Q: What does ωB97M-V//PBE0-D3(BJ) give for the gas-phase reaction ZnMe(OiPr) → ZnHMe + Me2CO (remark: not checked against measurements)?
A: The activation enthalpy at 298 K (one step) is 133.5 kJ/mol, the Gibbs energy of activation at 298 K and 1 bar (one step) is 136 kJ/mol, the Gibbs energy of activation at 500 K and 1 bar (one step) is 136 kJ/mol and the Gibbs energy of activation at 700 K and 1 bar (one step) is 137 kJ/mol.

Q: What does CCSD(T)//PBE0-D3(BJ) give for the gas-phase reaction Al(CH3CH(CH3)O)(N(CH3)2)2 → AlH(N(CH3)2)2 + CH3C(CH3)O (remark: the same calculation in ωB97M-V missed its lab check on main-group barriers; the saddle lies below the separated products)?
A: The activation enthalpy at 298 K (one step) is 160.8 kJ/mol.

Q: What does PW6B95-D3(BJ)//ωB97X-D3(BJ) give for the gas-phase silylation Ru(Me-amd)2(CO)2 + SiH4 → Ru(Me-amd)(SiH3)(CO)2 + HMe-amd (HMe-amd: N,N'-dimethylacetamidine, Me-amd: N,N'-dimethylacetamidinate) (remark: not checked against measurements)?
A: The activation enthalpy at 298 K (from separated reactants, singlet path) is 55.2 kJ/mol.

Task: estimate the ωB97M-V//ωB97X-D3(BJ) result for the gas-phase reaction CH3C(O)OH + SiH(OSiH3)3 → H2 + Si(OSiH3)3(OC(O)(CH3)) (second reactant: a molecular model of a hydride; surface modeled: silica) (remark: not checked against measurements).
Answer: activation enthalpy at 298 K (from separated reactants, singlet path) 76.0 kJ/mol

Q: What does PBE0-D3(BJ)//ωB97X-D3(BJ) give for the reaction of GeCl4 with CH3OH to form GeCl3OCH3 and HCl in the gas phase (remark: the same calculation in ωB97M-V missed its lab check on activation energies)?
A: The activation enthalpy at 298 K (from separated reactants, singlet path) is 62.7 kJ/mol.

Q: What does ωB97M(2)//PBE0-D3(BJ) give for the gas-phase reaction SnH3(OEt) → SnH3(OH) + C2H4 (remark: not checked against measurements)?
A: The activation enthalpy at 298 K (one step) is 257.1 kJ/mol.

Task: estimate the PBE0-D3(BJ) result for the gas-phase reaction TaHCl4 → TaCl3 + HCl (remark: not checked against measurements; the saddle lies below the separated products).
Answer: activation enthalpy at 298 K (one step) 241.2 kJ/mol and activation entropy at 298 K and 1 bar (one step) 20 J/(mol K)

Task: estimate the PW6B95-D3(BJ)//ωB97X-D3(BJ) result for the bimolecular gas-phase insertion step SiCl2 + SiH2Cl2 → SiHCl2SiHCl2 (remark: the same calculation in ωB97M-V missed its lab check on activation energies).
Answer: activation enthalpy at 298 K (from separated reactants, singlet path) 60.6 kJ/mol

Task: estimate the r2SCAN-D4//PBE0-D3(BJ) result for the gas-phase reaction AsH3 + H2O → AsH2(OH) + H2 (remark: not checked against measurements; the barrier from the reactants' complex may be much higher).
Answer: activation enthalpy at 298 K (one step, from separated reactants) 227.1 kJ/mol

Task: estimate the ωB97M-V result for the gas-phase reaction SiH3OC(CF3)(CHC(CF3)(O)) → SiHOC(CF3)(CHC(CF3)(O)) + H2 (remark: this method missed its lab check on main-group barriers).
Answer: activation enthalpy at 298 K (one step) 259.5 kJ/mol and activation entropy at 298 K and 1 bar (one step) 0 J/(mol K)

Q: What does r2SCAN-D4//ωB97X-D3(BJ) give for the gas-phase ligand exchange Cu(acac)2 + SiH2Cl2 → CuH(acac) + SiHCl2OC(CH3)(CHC(CH3)(O)) (acac: acetylacetonate) (remark: not checked against measurements; the saddle lies below the separated products)?
A: The activation enthalpy at 298 K (from separated reactants, doublet path) is 46.1 kJ/mol.

Task: estimate the ωB97M-V//PBE0-D3(BJ) result for the gas-phase reaction SeHF → Se + HF (remark: not checked against measurements; spin-contaminated; the products need a change of spin).
Answer: activation enthalpy at 298 K (one step) 202.9 kJ/mol, Gibbs energy of activation at 298 K and 1 bar (one step) 202 kJ/mol, Gibbs energy of activation at 500 K and 1 bar (one step) 202 kJ/mol and Gibbs energy of activation at 700 K and 1 bar (one step) 202 kJ/mol

Task: estimate the ωB97M(2)//PBE0-D3(BJ) result for the gas-phase reaction Sn(OiPr)2 → SnH(OiPr) + Me2CO (remark: not checked against measurements; the saddle lies below the separated products).
Answer: activation enthalpy at 298 K (one step) 114.7 kJ/mol

Task: estimate the r2SCAN-D4//ωB97X-D3(BJ) result for the gas-phase reaction Si(CH3)2(N(CH3)2)2 + cyclo[CH2SiH2CH2SiH2] → Si(CH3)2(N(CH3)2)(CH2SiH2CH2SiH2N(CH3)2) (second reactant: a molecular model of a carbosilane ring of two Si; surface modeled: a low-k organosilicate) (remark: not checked against measurements).
Answer: activation enthalpy at 298 K (from separated reactants, singlet path) 149.8 kJ/mol

Task: estimate the ωB97M-V//PBE0-D3(BJ) result for the gas-phase reaction Cu(OEt) → Cu(OH) + C2H4 (remark: not checked against measurements).
Answer: activation enthalpy at 298 K (one step) 227.7 kJ/mol, Gibbs energy of activation at 298 K and 1 bar (one step) 230 kJ/mol, Gibbs energy of activation at 500 K and 1 bar (one step) 231 kJ/mol and Gibbs energy of activation at 700 K and 1 bar (one step) 231 kJ/mol

Task: estimate the CCSD(T)//PBE0-D3(BJ) result for the gas-phase reaction NbHF4 → NbF3 + HF (remark: not checked against measurements; the products need a change of spin).
Answer: activation enthalpy at 298 K (one step) 221.1 kJ/mol

Task: estimate the PW6B95-D3(BJ)//ωB97X-D3(BJ) result for the gas-phase reaction Si(CH3)3(NHSi(CH3)3) + cyclo[NHSiH2NHSiH2] → Si(CH3)3(NHSiH2NHSiH2NHSi(CH3)3) (second reactant: a molecular model of a silazane ring of two Si; surface modeled: silicon nitride) (remark: not checked against measurements; a structure keeps a stray imaginary mode).
Answer: activation enthalpy at 298 K (from separated reactants, singlet path) 66.2 kJ/mol

Q: What does PBE0-D3(BJ) give for the gas-phase reaction Ru(dmpd)2 + NH3 → Ru(dmpd)(NH2) + Hdmpd (dmpd: 2,4-dimethylpentadienyl) (remark: not checked against measurements; the saddle lies below the separated products; the barrier from the reactants' complex may be much higher)?
A: The activation enthalpy at 298 K (one step, from separated reactants) is 62.5 kJ/mol and the activation entropy at 298 K and 1 bar (one step, from separated reactants) is -156 J/(mol K).

Q: What does PBE0-D3(BJ) give for the gas-phase reaction AlMeCl2 + NH3 → AlCl2(NH2) + CH4 (remark: not checked against measurements; the barrier from the reactants' complex may be much higher)?
A: The activation enthalpy at 298 K (one step, from separated reactants) is 1.0 kJ/mol and the activation entropy at 298 K and 1 bar (one step, from separated reactants) is -154 J/(mol K).

Q: What does PBE0-D3(BJ)//ωB97X-D3(BJ) give for the gas-phase oxidative addition Ru(CH3)Cp(CO) + NH3 → RuH(CH3)(NH2)Cp(CO) (remark: the same calculation in ωB97M-V missed its lab check on activation energies)?
A: The activation enthalpy at 298 K (from separated reactants, singlet path) is 35.0 kJ/mol.

Q: What does r2SCAN-D4//PBE0-D3(BJ) give for the gas-phase reaction SeH(iBu) → SeH2 + Me2C=CH2 (remark: not checked against measurements)?
A: The activation enthalpy at 298 K (one step) is 237.5 kJ/mol.

Task: estimate the r2SCAN-D4//ωB97X-D3(BJ) result for the reaction of SiCl4 with H2O2 to form SiCl3OOH and HCl in the gas phase (remark: the same calculation in ωB97M-V missed its lab check on activation energies).
Answer: activation enthalpy at 298 K (from separated reactants, singlet path) 82.0 kJ/mol

Q: What does ωB97M-V//ωB97X-D3(BJ) give for the gas-phase reaction Hf(MeCp)2(CH3)2 + HOSiH2OSiH2OH → Hf(OSiH2OSiH2OH)(MeCp)2(CH3) + CH4 (second reactant: a molecular model of a pair of neighbouring silanols; surface modeled: silica) (remark: not checked against measurements; a proton relay through the neighboring OH wasn't searched, and can be far lower)?
A: The activation enthalpy at 298 K (from separated reactants, singlet path) is -2.4 kJ/mol.

Task: estimate the CCSD(T)//ωB97X-D3(BJ) result for BCl3 + SiH(CH3)3 → BHCl2 + SiCl(CH3)3 (gas-phase ligand exchange) (remark: not checked against measurements).
Answer: activation enthalpy at 298 K (from separated reactants, singlet path) 65.7 kJ/mol

Task: estimate the CCSD(T)//PBE0-D3(BJ) result for the gas-phase reaction AsH2(NMe2) → AsH + HNMe2 (remark: not checked against measurements; the products need a change of spin).
Answer: activation enthalpy at 298 K (one step) 171.6 kJ/mol

Task: estimate the PBE0-D3(BJ)//ωB97X-D3(BJ) result for the gas-phase oxidative addition Pt(CH3)2(cod) + NH3 → PtH(CH3)2(NH2)(cod) (cod: 1,5-cyclooctadiene) (remark: the same calculation in ωB97M-V missed its lab check on activation energies).
Answer: activation enthalpy at 298 K (from separated reactants, singlet path) 200.1 kJ/mol

Task: estimate the PBE0-D3(BJ)//ωB97X-D3(BJ) result for the gas-phase formation of Zn(SiCl3)(C2H5) and C2H6 from Zn(C2H5)2 and SiHCl3 by silylation (remark: not checked against measurements).
Answer: activation enthalpy at 298 K (from separated reactants, singlet path) 119.6 kJ/mol

Task: estimate the r2SCAN-D4//ωB97X-D3(BJ) result for the reaction of Rh(CH2CHCH2)(CO)2 with N2H4 to form Rh(NH2NH)(CO)2 and CH3CHCH2 in the gas phase (remark: the same calculation in ωB97M-V missed its lab check on activation energies).
Answer: activation enthalpy at 298 K (from separated reactants, singlet path) 36.6 kJ/mol

Task: estimate the r2SCAN-D4//PBE0-D3(BJ) result for the gas-phase reaction Sr(OiPr)2 → Sr(OH)(OiPr) + propene (remark: not checked against measurements).
Answer: activation enthalpy at 298 K (one step) 248.8 kJ/mol

Q: What does r2SCAN-D4//ωB97X-D3(BJ) (ωB97X-V for some structures) give for the gas-phase reaction Ru(C6H6) + Si(OH)4 → RuH(OSi(OH)3)(C6H6) (second reactant: a molecular model of a silanol, in a model with no Si-H; surface modeled: silica) (remark: not checked against measurements; another of the model's groups binds in the highest saddle, which may lie too low)?
A: The activation enthalpy at 298 K (from separated reactants, singlet path) is -48.3 kJ/mol.

Task: estimate the ωB97M-V//PBE0-D3(BJ) in PySCF result for the gas-phase reaction Cu(NEtMe) → Cu(NHMe) + C2H4 (remark: not checked against measurements; the program warned about an electronic state).
Answer: activation enthalpy at 298 K (one step) 230.6 kJ/mol

Q: What does PW6B95-D3(BJ)//ωB97X-D3(BJ) give for the gas-phase protolysis TaF5 + CH3OH → Ta(CH3O)F4 + HF (remark: the same calculation in ωB97M-V missed its lab check on activation energies; the saddle lies below the separated products)?
A: The activation enthalpy at 298 K (from separated reactants, singlet path) is -7.2 kJ/mol.